Simulation summary

Crystal & Space group & Case & Functional & Remark & Result \\
\hline
orthorhombic VSn3O8 & Immm & - & DFT (PBEsol) & doubtful & hole effective mass m_h* harmonically averaged over directions 2.054 m_e \\
monoclinic ordered Al0.25In0.25Ga0.5P0.75As0.25 & Pm & - & DFT-LDA & - & hole effective mass m_h* harmonically averaged over directions 0.174 m_e \\
monoclinic RbReN2F2 & C2/c & - & revTPSS & doubtful & hole effective mass m_h* harmonically averaged over directions 0.520 m_e \\
rhombohedral MoSeTe & R3m & - & PBE+D3(BJ) & - & hole effective mass m_h* harmonically averaged over directions 1.061 m_e; Hill shear modulus 38.03 GPa; VRH-averaged elastic modulus E 92.43 GPa; elastic stiffness c11 159.5 GPa; elastic stiffness c12 37.01 GPa \\
HfTiN2Br2 & P21/m & - & optB88-vdW & doubtful & hole effective mass m_h* harmonically averaged over directions 0.535 m_e \\
monoclinic WMo2S3Se3 & Cm & 2D form, 1 layer & r2SCAN+D3(BJ) & - & hole effective mass m_h* harmonically averaged over directions 0.531 m_e \\
triclinic Sb3As5O12 & P1 & - & PBE+D3(BJ) & - & hole effective mass m_h* harmonically averaged over directions 2.853 m_e; mixing enthalpy with respect to P21/c As2O3 and P21/c Sb2O3 5.307 meV per atom \\
monoclinic ordered MgSi0.5Ge0.5N2 & Pc & - & DFT-LDA & - & hole effective mass m_h* harmonically averaged over directions 1.633 m_e; mixing enthalpy with respect to Pna21 MgGeN2 and Pna21 MgSiN2 2.283 meV per atom \\
rhombohedral V2MnCoSb2 & R3m & - & r2SCAN meta-GGA & - & hole effective mass m_h* harmonically averaged over directions 0.725 m_e \\
orthorhombic ordered CrTa0.5Nb0.5O4 & Imm2 & - & DFT (PBE) & - & hole effective mass m_h* harmonically averaged over directions 1.837 m_e; maximum spin magnetic moment on a single atom 2.962 Bohr magnetons \\
rhombohedral YInScAlO6 & R3 & - & DFT (PBE) & doubtful & hole effective mass m_h* harmonically averaged over directions 3.008 m_e \\
cubic Zr4Co4Bi3Sb & P-43m & - & DFT (PBE) & - & hole effective mass m_h* harmonically averaged over directions 1.223 m_e; Hill shear modulus 66.35 GPa; VRH-averaged elastic modulus E 168.8 GPa; highest Gamma-point phonon wavenumber of the calculated cell 240.3 1/cm; mixing enthalpy with respect to F-43m ZrCoBi and F-43m ZrCoSb 2.519 meV per atom; Poisson's ratio (Hill) 0.272 \\
orthorhombic ScAlNb2O8 & C222 & - & DFT (PBEsol) & doubtful & hole effective mass m_h* harmonically averaged over directions 3.607 m_e \\
monoclinic ordered Al0.625In0.375P0.75As0.25 & C2 & - & DFT (PBE) & - & hole effective mass m_h* harmonically averaged over directions 0.248 m_e; Hill shear modulus 38.51 GPa; VRH-averaged elastic modulus E 97.59 GPa; highest Gamma-point phonon wavenumber of the calculated cell 422.9 1/cm; mixing enthalpy with respect to I212121 In4P3As and I212121 Al4P3As 14.87 meV per atom \\
trigonal ordered Mg0.5Zn0.5Se & P3m1 & - & DFT (PBEsol) & - & hole effective mass m_h* harmonically averaged over directions 0.335 m_e; Hill shear modulus 19.18 GPa; VRH-averaged elastic modulus E 51.55 GPa; elastic stiffness c11 82.41 GPa; elastic stiffness c12 43.35 GPa \\
trigonal ordered Hg0.5Zn0.5S & P3m1 & - & DFT (PBEsol) & - & hole effective mass m_h* harmonically averaged over directions 0.172 m_e; Hill shear modulus 22.31 GPa; VRH-averaged elastic modulus E 60.20 GPa; elastic stiffness c11 91.12 GPa; elastic stiffness c12 50.83 GPa \\
orthorhombic ordered ZnS0.75Se0.25 & Pmm2 & - & DFT (PBEsol) & doubtful & hole effective mass m_h* harmonically averaged over directions 0.329 m_e \\
rhombohedral BiI3 & R-3 & - & PBE+D3(BJ) & - & hole effective mass m_h* harmonically averaged over directions 1.104 m_e \\
2H-WTe2 & P63/mmc & sheet, 3 layers & MS2 & - & hole effective mass m_h* harmonically averaged over directions 0.396 m_e \\
BiSbSe2Te & R3m & sheet, 1 layer & DFT (PBEsol) & - & hole effective mass m_h* harmonically averaged over directions 0.487 m_e \\
monoclinic ordered Ga0.5Al0.5As0.5Sb0.5 & Cm & - & DFT-LDA & - & hole effective mass m_h* harmonically averaged over directions 0.080 m_e \\
orthorhombic CrOCl (chromium(III) oxychloride) & Pmmn & 2D form, 2 layers & r2SCAN+rVV10 & - & hole effective mass m_h* harmonically averaged over directions 0.883 m_e; maximum spin magnetic moment on a single atom 2.436 Bohr magnetons \\
monoclinic YScNb2O8 & P2 & - & DFT (PBEsol) & - & hole effective mass m_h* harmonically averaged over directions 1.918 m_e \\
triclinic ordered Na5InSe1.5S2.5 & P1 & - & vdW-DF-cx & - & hole effective mass m_h* harmonically averaged over directions 0.629 m_e; mixing enthalpy with respect to P21/m Na5InS4 and P21/m Na5InSe4 0.993 meV per atom \\
tetragonal CaH2GeO4 & I-42d & - & LAK & - & hole effective mass m_h* harmonically averaged over directions 2.826 m_e \\
monoclinic Al4Ga2NP2As3 & Cm & - & r2SCAN+D3(BJ) & - & hole effective mass m_h* harmonically averaged over directions 0.282 m_e \\
monoclinic HfSnGe3SiN8 & Pm & - & DFT (PBE) & doubtful & hole effective mass m_h* harmonically averaged over directions 2.256 m_e \\
monoclinic ordered YSc2In0.5Ga0.5N4 & Pm & - & DFT (PBE) & - & hole effective mass m_h* harmonically averaged over directions 0.578 m_e \\
perovskite KMgF3 & Pm-3m & - & DFT (PBEsol) & doubtful & hole effective mass m_h* harmonically averaged over directions 2.338 m_e \\
Cu2MnSiS4 & Pmn21 & - & r2SCAN meta-GGA & doubtful & hole effective mass m_h* harmonically averaged over directions 0.737 m_e \\
tetragonal ordered Mg0.5Zn0.5F2 & I41md & - & GLLB-SC & doubtful & hole effective mass m_h* harmonically averaged over directions 2.952 m_e \\
BN & Fmm2 & sheet, 3 layers & DFT-LDA & - & hole effective mass m_h* harmonically averaged over directions 0.675 m_e \\